DFT results

We ran HSE on the lanthanum-titanium pair (La_Zr–Ti_Zr) in monoclinic ZrO2 (charge -2, spin 1/2, about C1 symmetry, nucleus: Zr with 7 O at 2.06 to 2.23 Å, 3.27 Å from the atom with the most spin) (remark: hardly checked against measurements for such a metal; the isotropic part is numerically unsure by about 3 MHz; the isotropic part lacks core polarization) and found that its ⁹¹Zr Fermi contact term A_iso is -2.97 MHz.